Computed values

r2SCAN run on InAl7N8 in Cm, Sc on In's site, an ordered alloy finished: Bader charge of the Sc atom in charge state 0 = 1.87 e
r2SCAN+rVV10 run on ScF₃(100) (6-fold coordinated site), top Sc atom (originally bonded to 6 F) carrying 1 TMEDA (TMEDA = tetramethylethylenediamine), 1.62 nm² cell finished: Sc Bader charge = 2.25 e, summed ligand Bader charge = 0.22 e, outward displacement Δz of the scandium atom = -0.17 Å, shortest bond length between the Sc atom and the surface = 1.96 Å, CN of Sc to the surface (remaining bonds, excluding ligands) = 5